compound, case, functional, remark, result
unpassivated (111)-oriented CoSi2 with a terminal Si-Co-Si trilayer, "inhibitor layer of (dimethylamino)trimethylsilane (bound by SiMe3(NMe2) → SiC5H14N* + H*), 1.10 nm² cell", RPBE//r²SCAN+rVV10, r2SCAN+rVV10 missed its lab check on layers' densities and losses, reaction energy per added molecule (from 0 to 0.9 per nm²) 0.20 eV; reaction energy per added molecule (from 0.9 to 1.8 per nm²) 0.81 eV; reaction energy per added molecule (from 1.8 to 2.7 per nm²) 1.40 eV; reaction energy per added molecule (from 2.7 to 3.6 per nm²) 3.96 eV
clean Cu(111), "inhibitor layer of tris(dimethylamino)(methyl)silane (bound by SiMe(NMe2)3 → SiC7H20N3* + ½ H2), 1.48 nm² cell", optB88-vdW//r²SCAN+rVV10, r2SCAN+rVV10 missed its lab check on layers' densities and losses; the full layer is unfavourable at 200 °C and 100 Pa; this layer may not form, reaction energy per added molecule (from 1.3 to 2 per nm²) -0.25 eV; reaction energy per added molecule (from 2 to 2.7 per nm²) 0.25 eV
clean Pt(111), "ordered monolayer of the thiol C8H18S (R-SH → RS* + ½ H2, R = octyl)", optB88-vdW on rev-vdW-DF2 geometries, "not checked against measurements; a small difference, which magnifies errors", "reaction energy per added molecule (on going from 3.75 to 4.28 per nm², negative if favourable) -1.7 eV; reaction energy per added molecule (on going from 4.28 to 5.00 per nm², negative if favourable) -1.5 eV"
bare α-Al2O3(0001), "ordered monolayer of the amine C12H27N (R-NH2 → RNH2*, R = dodecyl)", BEEF-vdW on rev-vdW-DF2 geometries, "not checked against measurements; a small difference, which magnifies errors", "reaction energy per added molecule (on going from 2.56 to 3.41 per nm², negative if favourable) -1.7 eV; reaction energy per added molecule (on going from 3.41 to 5.11 per nm², negative if favourable) -0.9 eV"
clean Mo(110), "ordered monolayer of the thiol C12H23F3S (R-SH → RS* + ½ H2, R = 12,12,12-trifluorododecyl)", optB88-vdW on rev-vdW-DF2 geometries, "not checked against measurements; a small difference, which magnifies errors", "reaction energy per added molecule (on going from 3.58 to 4.09 per nm², negative if favourable) -3.9 eV; reaction energy per added molecule (on going from 4.09 to 4.77 per nm², negative if favourable) -3.3 eV"
bare monoclinic WO3(001), "ordered monolayer of the sulfonic acid C4H10O3S (R-SO3H → RSO3* + H*, R = butyl, H* on a surface anion)", rev-vdW-DF2, "not checked against measurements; a small difference, which magnifies errors; at one density or more, protons moved, so the layer isn't quite the equation's product", "reaction energy per added molecule (on going from 1.84 to 3.69 per nm², negative if favourable) -1.5 eV"
clean Ru(0001), "inhibitor layer of ethanethiol (bound by EtSH → C2H5S* + ½ H2), 1.57 nm² cell", RPBE//r²SCAN+rVV10, r2SCAN+rVV10 missed its lab check on layers' densities and losses, reaction energy per added molecule (from 4.4 to 5.1 per nm²) -0.25 eV; reaction energy per added molecule (from 5.1 to 5.7 per nm²) 0.01 eV; reaction energy per added molecule (from 5.7 to 6.3 per nm²) 0.81 eV; reaction energy per added molecule (from 6.3 to 7 per nm²) 1.51 eV
bare Cu2O(111) surface, "ordered monolayer of the amine C12H27N (R-NH2 → RNH2*, R = dodecyl)", BEEF-vdW on rev-vdW-DF2 geometries, "not checked against measurements; a non-stoichiometric surface may be more stable; a small difference, which magnifies errors; at one density or more, not every molecule is bonded to the surface; at one density or more, includes a rearrangement of the surface", "reaction energy per added molecule (on going from 3.23 to 4.84 per nm², negative if favourable) -0.9 eV"
clean monoclinic HfO2(-111), "ordered monolayer of the phosphonic acid C11H25O4P (R-PO(OH)2 → RPO3H* + H*, R = 11-hydroxyundecyl, H* on a surface anion)", optB88-vdW on rev-vdW-DF2 geometries, "not checked against measurements; a small difference, which magnifies errors; at one density or more, a proton has passed between the heads, so the equation gives their average form; at one density or more, protons moved, so the layer isn't quite the equation's product", "reaction energy per added molecule (on going from 2.29 to 4.58 per nm², negative if favourable) -3.3 eV"
clean Co(0001), "ordered monolayer of the thiol C2H6S (R-SH → RS* + ½ H2, R = ethyl)", BEEF-vdW on rev-vdW-DF2 geometries, "not checked against measurements; a small difference, which magnifies errors", "reaction energy per added molecule (on going from 3.81 to 4.76 per nm², negative if favourable) -1.2 eV; reaction energy per added molecule (on going from 4.76 to 5.44 per nm², negative if favourable) -1.3 eV"
a-Si3N4 with 4.3 NH2/nm² and 4.3 NH/nm², "inhibitor layer of trichloro(propyl)silane (bound by Si(nPr)Cl3 + H* → SiC3H7Cl2* + HCl), 1.16 nm² cell", r²SCAN+rVV10, this method missed its lab check on layers' densities and losses; one patch of a glass that a learned potential made; sensitive to the site; the slab has a lower form, reaction energy per added molecule (from 0 to 0.9 per nm²) -0.54 eV; reaction energy per added molecule (from 0.9 to 1.7 per nm²) -0.25 eV; reaction energy per added molecule (from 1.7 to 2.6 per nm²) 0.09 eV; reaction energy per added molecule (from 2.6 to 3.4 per nm²) 0.67 eV
clean W(110), "ordered monolayer of the alcohol C4H10O (R-OH → RO* + ½ H2, R = butyl)", r²SCAN+rVV10 on rev-vdW-DF2 geometries, "not checked against measurements; a small difference, which magnifies errors", "reaction energy per added molecule (on going from 3.54 to 4.04 per nm², negative if favourable) -1.6 eV; reaction energy per added molecule (on going from 4.04 to 4.72 per nm², negative if favourable) -1.0 eV"
bare TiN(100) surface, "ordered monolayer of the thiol C10H5F17S (R-SH → RS* + ½ H2, R = 1H,1H,2H,2H-perfluorodecyl)", BEEF-vdW on rev-vdW-DF2 geometries, "not checked against measurements; a small difference, which magnifies errors", "reaction energy per added molecule (on going from 2.80 to 3.20 per nm², negative if favourable) -1.8 eV; reaction energy per added molecule (on going from 3.20 to 3.74 per nm², negative if favourable) -1.1 eV"
"amorphous Si2N2O with 1.7 NH2, 3.4 OH and 3.4 NH per nm²", "inhibitor layer of (dimethylamino)trimethylsilane (bound by SiMe3(NMe2) + H* → SiC3H9* + C2H7N), 1.18 nm² cell", HSE06-D3(BJ)//r²SCAN+rVV10, r2SCAN+rVV10 missed its lab check on layers' densities and losses; one patch of a glass that a learned potential made; the slab has a lower form, reaction energy per added molecule (from 0 to 0.8 per nm²) -1.07 eV; reaction energy per added molecule (from 0.8 to 1.7 per nm²) -0.96 eV; reaction energy per added molecule (from 1.7 to 2.5 per nm²) -0.52 eV; reaction energy per added molecule (from 2.5 to 3.4 per nm²) 0.10 eV
"unpassivated (010)-oriented NiSi (Pnma axes, with b the smallest lattice constant)", "inhibitor layer of butanethiol (bound by BuSH → C4H9S* + H*), 1.13 nm² cell", r²SCAN+rVV10, this method missed its lab check on layers' densities and losses; the slab has a lower form, reaction energy per added molecule (from 0 to 0.9 per nm²) -2.58 eV; reaction energy per added molecule (from 0.9 to 1.8 per nm²) -2.35 eV; reaction energy per added molecule (from 1.8 to 2.7 per nm²) -1.82 eV; reaction energy per added molecule (from 2.7 to 3.5 per nm²) -1.86 eV; reaction energy per added molecule (from 3.5 to 4.4 per nm²) -1.26 eV; reaction energy per added molecule (from 4.4 to 5.3 per nm²) -0.33 eV
clean monoclinic ZrO2(-111), "ordered monolayer of the carboxylic acid C11H5F17O2 (R-COOH → RCOO* + H*, R = 1H,1H,2H,2H-perfluorodecyl, H* on a surface anion)", optB88-vdW on rev-vdW-DF2 geometries, "not checked against measurements; a small difference, which magnifies errors", "reaction energy per added molecule (on going from 2.25 to 3.38 per nm², negative if favourable) -3.1 eV"